Calculated properties

We ran SevenNet-0 (machine-learned potential) on NbCoNiCu (Pmmm) (remark: doubtful: it relaxed to a cell whose proportions differ from the given one's by over 8%) and found that its volume is 12.7 Å³/atom.